DFT results

aqueous cleavage of the Si-O bond of Si(OPO(OH)2)(OSiH3)2-OSiH3 (a cluster model of SiO2) by HF, 3 additional explicit water molecules, 1 M etchant, associative mechanism by ωB97M-V/SMD//B3LYP-D4 (remark: this method missed its lab check) -> electronic energy of the product complex relative to the separated reactants -74.3 kJ/mol
the aqueous cleavage of the Si-O bond of Si(OH)2F-OSiH3 (a cluster model of SiO2) by H3PO4 with H3O⁺, 3 further explicit waters, etchant at 1 mol/L, its parts already together, associative path by ωB97M-V/SMD//B3LYP-D4 (remark: this method missed its lab check) -> electronic energy of the product complex relative to the separated reactants -34.8 kJ/mol
wet-etch step in which aqueous HF₂⁻ and NH₄⁺ together break the Si-O bond of the SiO₂ model Si(OSiH₃)₂(OH)-OSiH₃, extra explicit H2O: 3, etchant: 1 mol/L, preassociated, mechanism: associative by ωB97M-V/SMD//B3LYP-D4 (remark: this method missed its lab check) -> electronic energy of the product complex relative to the separated reactants -49.2 kJ/mol
aqueous-phase reaction of HF₂⁻ with Si(SiH₃)₂(OH)-SiH₃ (Si cluster model) that breaks the Si-Si bond, 2 additional explicit water molecules, 1 M etchant, associative mechanism by ωB97M-V/SMD//B3LYP-D4 (remark: this method missed its lab check) -> electronic energy of the product complex relative to the separated reactants -154.1 kJ/mol
Si–O cleavage reaction Si(OSiH₃)₂(CH₃)–OSiH₃ + HF + H₃PO₄ in water (cluster model of low-k OSG), extra explicit H2O: 3, etchant: 1 mol/L, preassociated, mechanism: associative by ωB97M-V/SMD//B3LYP-D4 (remark: this method missed its lab check) -> electronic energy of the product complex relative to the separated reactants -47.3 kJ/mol
HF₂⁻-induced splitting of SiF₃-OSi(OSiH₃)₃ (SiO₂ model cluster) at its Si–O bond under aqueous conditions, 3 additional explicit water molecules, 1 M etchant, associative mechanism by ωB97M-V/SMD//B3LYP-D4 (remark: this method missed its lab check) -> electronic energy of the product complex relative to the separated reactants -138.1 kJ/mol
the aqueous cleavage of the Si-Si bond of Si(OH)3-SiH3 (a cluster model of silicon) by water (helped by NH3), 3 further explicit waters, etchant at 1 mol/L, associative path by ωB97M-V/SMD//B3LYP-D4 (remark: this method missed its lab check) -> electronic energy of the product complex relative to the separated reactants -150.4 kJ/mol
the aqueous cleavage of the Si-H bond of Si(OH)F2-H by HF2⁻, 3 further explicit waters, etchant at 1 mol/L, associative path by ωB97M-V/SMD//B3LYP-D4 (remark: this method missed its lab check) -> electronic energy of the product complex relative to the separated reactants -152.4 kJ/mol